DFT results

At the PBEsol on HSE06 geometries level, the Mg–Sn complex (MgZn–SnZn) in ZnO (charge +1, spin 1/2, about Cs symmetry, nucleus: Zn with 4 O at 1.94 to 2.04 Å, 3.31 Å from the atom with the most spin, mean of 2 alike) (remark: probably depends on the cell's size; the isotropic part lacks core polarization) shows an isotropic part of the zinc-67 hyperfine coupling of 15.3 MHz and a b(⁶⁷Zn) (hyperfine convention A∥ = a + 2b) of 0.18 MHz.